Calculated properties

bare rutile GeO2(110), ordered monolayer of the amine C6H7N (R-NH2 → RNH2*, R = phenyl)
functional: r2SCAN+rVV10 on rev-vdW-DF2 geometries
remark: not checked against measurements; sensitive to the slab's thickness; a small difference, which magnifies errors; at one density or more, not every molecule is bonded to the surface
reaction energy per added molecule (on going from 2.80 to 3.74 per nm², negative if favourable): -0.9 eV
reaction energy per added molecule (on going from 3.74 to 4.20 per nm², negative if favourable): -0.4 eV

gaseous SiMe3I, name: iodotrimethylsilane
functional: G0W0@ωB97X-D3(BJ)//ωB97X-D3(BJ)
binding energy of occupied level 7 (counted from the highest, with levels of like energy grouped): 15.9 eV

HfO2/SiO2 on Si0.75Ge0.25(001) strained to Si, added S atom (bonded to 1 Si at 2.04 Å; 0.4 Å into the amorphous SiO2 from the Si0.75Ge0.25/SiO2 interface at the channel's upper face) at a Si dangling bond (backed by one Ge, one O and one Si) with added S (charge -1; 0.2 Å into the Si0.75Ge0.25 from the Si0.75Ge0.25/SiO2 interface at the channel's upper face) in a stack
functional: PBEsol ΔSCF on HSE06 geometries
remark: atoms' shifts narrowly missed their lab check; one small model of the interface; the alloy is an ordered stand-in
core-level S 2p3/2 binding energy (from the valence band maximum of Si0.75Ge0.25, calibrated to one measured line): 159.94 eV

short-circuited RhAl(110)/wurtzite AlN(0001)/RhAl(110) capacitor, 8 cation planes thick, CsCl-type RhAl strained to fit the film, abrupt single-domain model, polarized from bottom to top, with one N vacancy in the outermost layer at the top interface, one per 83 Å², neutral cell
functional: PBEsol on r2SCAN+rVV10 geometries
remark: not checked against measurements; the electrode is strained by up to 6.4%
vacancy formation energy (relative to N2 at 0 K, uncorrected): 3.10 eV

F_i near the a-HfO₂/a-InGaZn₄O₇ interface, 4.6 Å into the amorphous HfO2 from interface 1, bonded to 2 Hf at charge +1, bonded to 3 Hf at charge -1, Fermi level at the VBM of amorphous InGaZn4O7, against F2 molecules
functional: DFT (r2SCAN)
remark: one site in one model; not checked against measurements
formation energy (charge -1): -1.24 eV

Mo(C₆H₆)₂/N₂H₄ process for Mo, Mo(C₆H₆)₂(g) + 18 N₂H₄(g) → Mo(s) + 12 HCN(g) + 24 NH₃(g)
functional: CCSD(T) with measured sublimation enthalpies
reaction enthalpy at 298 K: -16.76 eV

CH₂C(C)CH₂ adsorbed on the Al/Cu-terminated (001) surface of η2-CuAl, indexed with b < c < a
functional: optB88-vdW//rev-vdW-DF2
remark: the same calculation in rev-vdW-DF2 missed its lab check
formation energy (against CH4(g) and H2(g)): 4.10 eV

gas-phase SiHCl₂CH₂CH₃ + Zn(C₂H₅)₂ ligand-exchange product complex before dissociation into SiHCl(CH₂CH₃)₂ and Zn(C₂H₅)Cl, calculated as a singlet
functional: ωB97X-D3(BJ)
Si-Cl distance (bond that the reaction breaks): 3.86 Å
Si-Cl Mayer bond order (bond that the reaction breaks): 0.00
Zn-C distance (bond that the reaction breaks): 3.82 Å
Zn-C Mayer bond order (bond that the reaction breaks): 0.00
Si-C distance (bond that the reaction forms): 1.86 Å
Si-C Mayer bond order (bond that the reaction forms): 1.11

the gas-phase ligand exchange TaH2Cl3 + AlH3 → TaH3Cl2 + AlH2Cl
functional: ωB97X-D3(BJ)
reaction entropy at 298 K and 1 bar: 21.5 J/(mol K)
zero-point contribution to the reaction enthalpy: 1.7 kJ/mol

ordered Mg₀.₅Zn₀.₅O (Pmc2₁), interstitial Ar, ordered alloy
functional: DD-RSH-CAM
remark: the carriers may be the host's own; a lower state may be missing; the guest may have taken a host atom's site; a further charge may be stable; this method missed its lab check
highest stable charge: 2 e

monoclinic ZrO₂ (P2₁/c), pair made of an O vacancy defect and a Sr substitutional on Zr, charge -1, spin 1/2, on the O site with 3 Zr at a mean 2.09 Å, about C1 symmetry, nucleus: Zr with 6 O at 2.00 to 2.28 Å, 3.59 Å from the atom with the most spin
functional: r2SCAN on HSE06 geometries
remark: hardly checked against measurements for such a metal; much of the isotropic part may be the PAW potential's error; the isotropic part is numerically unsure by about 3 MHz; the orbital term is left out, and may be large; the isotropic part lacks core polarization; in a test radical the isotropic part was over 25% off the all-electron value
isotropic ⁹¹Zr hyperfine coupling a: -65.3 MHz

amorphous In-Ga-Zn-O (In:Ga:Zn = 1:1:4), Zn atom (neighbours O at 1.90, 1.95, 2.01 and 2.06 Å; nearest metal Zn at 2.81 Å; 4.79 Å from the defect) at an O vacancy holding one H (charge 0; as H on metal; the missing O was bonded to 1 In and 2 Zn; nearest metals Zn at 1.6 Å, In at 2.1 Å, In at 2.5 Å, Ga at 3.0 Å and Zn at 3.0 Å)
functional: LAK on r2SCAN geometries
remark: a learned potential made the glass; this form is never the stable one in HSE06
net s spin on the atom (in its PAW sphere): 0.003 electrons
net p spin on the atom (in its PAW sphere): 0.003 electrons
net d spin on the atom (in its PAW sphere): 0.001 electrons

H-terminated Si₀.₅Ge₀.₅(100)-(2×1) (one H per dimer atom), S atom (in F3S; bonded to 3 F, and to Ge of the surface) of reacted SF4 (split into F3S (on Ge) and F (on Si)), adsorbate coverage of 0.82 per nm²
functional: r2SCAN ΔSCF on r2SCAN+rVV10 geometries
remark: not checked against measurements; one random arrangement of the alloy; other products may be lower; less sure, as electrons probably drifted into a level that the hole pulls down
core-level S 2p3/2 binding-energy shift (relative to S bonded to 4 F in gaseous SF4): -6.36 eV
final-state (screening) part of the S 2p3/2 shift (relative to S bonded to 4 F in gaseous SF4): -3.25 eV

Mo2C (Pbcn), interstitial O, another low site, O next to 6 Mo and 2 C, 2.04 Å from the nearest ideal Mo site
functional: PBEsol on rescaled r2SCAN geometries
remark: not checked against measurements; the lowest interstitial has a host atom off its site, which may take a high barrier to reach
relative energy (above r2SCAN's most stable site, which has O next to 4 Mo, host C displaced off the lattice sites; without zero-point energy): 0.10 eV

elementary step CCCH₂O* + * → CH₂CC* + O* on Ir(100)
functional: harmonic transition-state theory on optB88-vdW//rev-vdW-DF2
remark: the same calculation in rev-vdW-DF2 missed its lab check on barriers
log10 of the forward rate constant in s⁻¹ (200 °C): 6.3
log10 of the forward rate constant in s⁻¹ (300 °C): 7.6
log10 of the forward rate constant in s⁻¹ (400 °C): 8.5
log10 of the backward rate constant in s⁻¹ (300 °C, per site at unit coverages): 2.0

ordered Ga₀.₂₅Al₀.₇₅P (P4̄3m), Ru substitutional on Ga, ordered alloy
functional: hybrid DFT (HSE06)
remark: less sure for a partly filled d or f shell
transition level above valence band (+1/0): 1.01 eV
transition level below conduction band (+1/0): 1.29 eV
transition level above valence band (0/-1): 1.71 eV
transition level below conduction band (0/-1): 0.60 eV